Crystal & Space group & System & Method & Remark & Result \\
\hline
orthorhombic Zn₃STe₂ & C222 & biaxially strained by -2.4% in the (001) plane & MACE-MPA-0 (machine-learned potential) & - & V/N 26 A^3/atom \\
rhombohedral Mg₂PCl & R3m & +2.4% (0001) biaxial strain, out-of-plane dimension fixed & PBEsol & - & calculated E_gap 0.2 eV \\
orthorhombic Ba₃Ti₂O₇ & Fmm2 & - & rigid-ion Morse (force field) & doubtful & V/N 14 A^3/atom \\
MoS₂ & - & ultrathin sheet, in-plane uniaxial ε = -1.6%, ⊥ shortest lattice translation & GFN1-xTB (tight binding) & without LO-TO splitting & highest-frequency Γ mode without LO–TO splitting 413 cm⁻¹ \\